Relaxed structures from a DFT study of C2H4 adsorbed on Al-terminated Ni2Al3(10-11)

They can include metastable forms and reference structures, such as a clean host or a free molecule. Learned potentials proposed many of the starting structures, and made any amorphous part.

A slab (Al60C2H4Ni30), relaxed in rev-vdW-DF2 with the first 50 atoms held:
96
Lattice="11.7163 0 0 -5.5533 10.3166 0 0 0 25" pbc="T T F"
Al 5.361 1.13 6
Al 1.908 3.193 6
Al -1.546 5.256 6
Al 6.716 7.32 6
Al 3.262 9.383 6
Al 2.685 0.572 6.107
Al 8.154 1.882 6.054
Al -0.769 2.635 6.107
Al 4.7 3.946 6.054
Al 7.493 4.698 6.107
Al 1.246 6.009 6.054
Al 4.039 6.762 6.107
Al -2.208 8.072 6.054
Al 0.585 8.825 6.107
Al 6.055 10.136 6.054
Ni 9.837 0.777 7.418
Ni 6.383 2.841 7.418
Ni 2.929 4.904 7.418
Ni -0.524 6.967 7.418
Ni -3.978 9.031 7.418
Ni 7.162 0.221 7.528
Ni 3.708 2.284 7.528
Ni 0.254 4.348 7.528
Ni -3.2 6.411 7.528
Ni 5.063 8.474 7.528
Al 2.598 0.427 8.839
Al -0.856 2.49 8.839
Al 7.407 4.553 8.839
Al 3.953 6.617 8.839
Al 0.499 8.68 8.839
Al 5.391 1.179 8.892
Al 8.184 1.932 8.946
Al 1.937 3.243 8.892
Al 4.73 3.995 8.946
Al -1.517 5.306 8.892
Al 1.276 6.059 8.946
Al 6.746 7.369 8.892
Al -2.178 8.122 8.946
Al 3.292 9.433 8.892
Al 6.085 10.185 8.946
Ni 7.074 0.074 10.257
Ni 3.62 2.138 10.257
Ni 0.166 4.201 10.257
Ni -3.287 6.264 10.257
Ni 4.975 8.328 10.257
Ni 0.945 1.582 10.366
Ni 9.207 3.645 10.366
Ni 5.753 5.708 10.366
Ni 2.299 7.771 10.366
Ni -1.155 9.835 10.366
Al 8.096 1.819 11.64
Al 1.217 5.925 11.643
Al 5.998 10.064 11.635
Al 2.619 0.469 11.726
Al 5.432 1.219 11.74
Al -0.854 2.513 11.713
Al 4.641 3.837 11.71
Al 3.964 6.625 11.706
Al 6.759 7.426 11.739
Al -2.258 7.984 11.651
Al 0.511 8.693 11.698
Al 1.954 3.293 11.76
Al 7.45 4.613 11.78
Al -1.467 5.348 11.752
Al 3.31 9.477 11.778
Ni 0.827 1.392 13.198
Ni 6.394 2.941 13.228
Ni 9.085 3.462 13.243
Ni 5.669 5.521 13.179
Ni 2.186 7.588 13.217
Ni -3.926 9.112 13.242
Ni -1.272 9.655 13.193
Ni 9.88 0.871 13.282
Ni 3.013 4.97 13.292
Ni -0.45 7.06 13.26
Al 5.232 1.218 14.402
Al 7.916 1.585 14.378
Al -0.685 2.76 14.442
Al 2.016 3.118 14.44
Al -1.613 5.283 14.431
Al 1.069 5.662 14.392
Al 4.119 6.846 14.427
Al 6.782 7.248 14.398
Al -2.341 7.831 14.446
Al 0.634 8.969 14.428
Al 5.884 9.82 14.397
Al 2.675 0.57 14.511
Al 3.254 9.368 14.487
Al 7.46 4.594 14.736
Al 4.656 3.897 14.781
C 6.842 4.272 16.643
C 5.302 4.268 16.665
H 7.235 3.275 16.916
H 4.919 5.269 16.938
H 4.885 3.562 17.404
H 7.281 4.988 17.358

A slab (Al60C2H4Ni30), relaxed in rev-vdW-DF2 with the first 50 atoms held:
96
Lattice="11.7163 0 0 -5.5533 10.3166 0 0 0 25" pbc="T T F"
Al 5.361 1.13 6
Al 1.908 3.193 6
Al -1.546 5.256 6
Al 6.716 7.32 6
Al 3.262 9.383 6
Al 2.685 0.572 6.107
Al 8.154 1.882 6.054
Al -0.769 2.635 6.107
Al 4.7 3.946 6.054
Al 7.493 4.698 6.107
Al 1.246 6.009 6.054
Al 4.039 6.762 6.107
Al -2.208 8.072 6.054
Al 0.585 8.825 6.107
Al 6.055 10.136 6.054
Ni 9.837 0.777 7.418
Ni 6.383 2.841 7.418
Ni 2.929 4.904 7.418
Ni -0.524 6.967 7.418
Ni -3.978 9.031 7.418
Ni 7.162 0.221 7.528
Ni 3.708 2.284 7.528
Ni 0.254 4.348 7.528
Ni -3.2 6.411 7.528
Ni 5.063 8.474 7.528
Al 2.598 0.427 8.839
Al -0.856 2.49 8.839
Al 7.407 4.553 8.839
Al 3.953 6.617 8.839
Al 0.499 8.68 8.839
Al 5.391 1.179 8.892
Al 8.184 1.932 8.946
Al 1.937 3.243 8.892
Al 4.73 3.995 8.946
Al -1.517 5.306 8.892
Al 1.276 6.059 8.946
Al 6.746 7.369 8.892
Al -2.178 8.122 8.946
Al 3.292 9.433 8.892
Al 6.085 10.185 8.946
Ni 7.074 0.074 10.257
Ni 3.62 2.138 10.257
Ni 0.166 4.201 10.257
Ni -3.287 6.264 10.257
Ni 4.975 8.328 10.257
Ni 0.945 1.582 10.366
Ni 9.207 3.645 10.366
Ni 5.753 5.708 10.366
Ni 2.299 7.771 10.366
Ni -1.155 9.835 10.366
Al 8.097 1.805 11.636
Al 4.658 3.859 11.632
Al 1.186 5.927 11.643
Al -2.243 7.979 11.635
Al 5.999 10.057 11.622
Al 2.612 0.449 11.691
Al -0.85 2.507 11.7
Al 3.972 6.63 11.709
Al 6.761 7.427 11.745
Al 0.513 8.697 11.722
Al 5.409 1.214 11.762
Al 1.962 3.283 11.768
Al 7.435 4.615 11.776
Al 3.311 9.468 11.764
Al -1.497 5.324 11.852
Ni 9.888 0.83 13.245
Ni 0.825 1.39 13.18
Ni 6.419 2.898 13.237
Ni 9.087 3.482 13.201
Ni 5.641 5.492 13.226
Ni 2.211 7.584 13.186
Ni -3.925 9.142 13.207
Ni -1.267 9.649 13.199
Ni 2.975 4.985 13.251
Ni -0.478 7.038 13.29
Al 2.729 0.667 14.434
Al 8.019 1.626 14.4
Al -0.767 2.668 14.428
Al 4.498 3.624 14.392
Al 1.101 5.76 14.418
Al 6.783 7.252 14.421
Al -2.389 7.8 14.382
Al 5.886 9.801 14.382
Al 5.383 1.082 14.459
Al 1.834 3.197 14.469
Al 4.111 6.825 14.462
Al 0.609 8.84 14.484
Al 3.234 9.36 14.469
Al 7.41 4.584 14.682
Al -1.539 5.223 14.715
C 8.047 4.551 16.596
C -2.267 5.194 16.627
H 8.113 3.478 16.86
H -2.326 6.238 16.978
H -1.574 4.669 17.307
H 7.345 5.007 17.314

A slab (Al60C2H4Ni30), relaxed in rev-vdW-DF2 with the first 50 atoms held:
96
Lattice="11.7163 0 0 -5.5533 10.3166 0 0 0 25" pbc="T T F"
Al 5.361 1.13 6
Al 1.908 3.193 6
Al -1.546 5.256 6
Al 6.716 7.32 6
Al 3.262 9.383 6
Al 2.685 0.572 6.107
Al 8.154 1.882 6.054
Al -0.769 2.635 6.107
Al 4.7 3.946 6.054
Al 7.493 4.698 6.107
Al 1.246 6.009 6.054
Al 4.039 6.762 6.107
Al -2.208 8.072 6.054
Al 0.585 8.825 6.107
Al 6.055 10.136 6.054
Ni 9.837 0.777 7.418
Ni 6.383 2.841 7.418
Ni 2.929 4.904 7.418
Ni -0.524 6.967 7.418
Ni -3.978 9.031 7.418
Ni 7.162 0.221 7.528
Ni 3.708 2.284 7.528
Ni 0.254 4.348 7.528
Ni -3.2 6.411 7.528
Ni 5.063 8.474 7.528
Al 2.598 0.427 8.839
Al -0.856 2.49 8.839
Al 7.407 4.553 8.839
Al 3.953 6.617 8.839
Al 0.499 8.68 8.839
Al 5.391 1.179 8.892
Al 8.184 1.932 8.946
Al 1.937 3.243 8.892
Al 4.73 3.995 8.946
Al -1.517 5.306 8.892
Al 1.276 6.059 8.946
Al 6.746 7.369 8.892
Al -2.178 8.122 8.946
Al 3.292 9.433 8.892
Al 6.085 10.185 8.946
Ni 7.074 0.074 10.257
Ni 3.62 2.138 10.257
Ni 0.166 4.201 10.257
Ni -3.287 6.264 10.257
Ni 4.975 8.328 10.257
Ni 0.945 1.582 10.366
Ni 9.207 3.645 10.366
Ni 5.753 5.708 10.366
Ni 2.299 7.771 10.366
Ni -1.155 9.835 10.366
Al 4.642 3.874 11.634
Al 1.214 5.929 11.639
Al 2.595 0.438 11.706
Al 5.407 1.232 11.739
Al 8.095 1.794 11.659
Al -0.842 2.496 11.701
Al 7.428 4.61 11.74
Al -1.478 5.347 11.74
Al 6.779 7.444 11.7
Al -2.258 7.978 11.664
Al 3.343 9.501 11.696
Al 6.004 10.051 11.7
Al 1.957 3.277 11.792
Al 3.982 6.668 11.762
Al 0.547 8.731 11.755
Ni 9.109 3.496 13.134
Ni -1.245 9.673 13.142
Ni 6.438 2.898 13.234
Ni 5.629 5.515 13.206
Ni -0.495 7.041 13.239
Ni 2.195 7.57 13.244
Ni 9.899 0.86 13.265
Ni 0.83 1.389 13.258
Ni 2.984 4.991 13.304
Ni -3.949 9.122 13.293
Al 6.929 7.165 14.323
Al 3.011 9.52 14.318
Al 2.793 0.664 14.447
Al 5.508 1.019 14.42
Al -0.741 2.769 14.445
Al 4.535 3.597 14.4
Al -1.703 5.324 14.423
Al 1.02 5.69 14.405
Al 8.106 1.782 14.499
Al 1.896 3.169 14.5
Al -2.28 7.968 14.501
Al 7.452 4.618 14.556
Al 4.077 6.811 14.58
Al 0.525 8.747 14.578
Al 5.911 9.917 14.617
C 4.794 7.611 16.331
C 5.256 9.102 16.372
H 5.634 6.957 16.642
H 4.417 9.738 16.714
H 4.014 7.435 17.098
H 6.046 9.23 17.137
